compound & case & method & remark & log10 of the probability of reaction per impinging gas molecule at 300 °C, provided the layer does not block it \\
\hline
(CH3)2NNH2* dissociating to N(CH3)2* + NH2* on Mo(110) carrying 1.7 preadsorbed ethylbenzene per square nanometre & 1.75 nm² cell, PhEt: ethylbenzene & harmonic transition-state theory on optB88-vdW//rev-vdW-DF2 & the same calculation in rev-vdW-DF2 missed its lab check on clean surfaces' barriers; the search may have missed a lower arrangement of the layer; any barrier to entering the layer is left out; may be too fast, as any rise to the separated fragments isn't counted & 0.0 \\